Simulation summary

## BeCu2Cl4 (I-42m), neutral Cu vacancy, 35-atom cell, from the pure elements
PET-OMat-S (machine-learned potential) results
defect formation enthalpy ΔH_f: -0.66 eV

## ordered PbSe0.25Te0.75 (Pmmm), neutral O at an interstitial site, pure-element reservoirs, 32-atom supercell
vdW-DF2 results
remark: doubtful: it includes the strain energy of another functional's geometry
defect formation enthalpy ΔH_f: -0.58 eV

## In7P2As2Sb3 (P1), neutral As vacancy (site 1 of 2), 28-atom cell, from the pure elements
HSE results
remark: doubtful: it includes the strain energy of another functional's geometry
defect formation enthalpy ΔH_f: 3.00 eV

## AsSe3Tl (P21), neutral vacancy on the As sublattice, pure-element reservoirs, 40-atom supercell
GGA-PBEsol results
defect formation enthalpy ΔH_f: 0.82 eV